1. fluorine-on-oxygen substitutional defect in InGaZnO4 (amorphous, 3 K/ps cooling), on O site, pre-defect bond distances 1.97 Å to Zn and 2.10/2.27/2.45 Å to In: HISS (remark: a learned potential made the glass; not checked against measurements; one site in one model) Fermi level, counted upwards from the conduction band minimum, at which the ion takes two electrons and parts into a neutral O vacancy and a distant ion (charge +1) 0.45 eV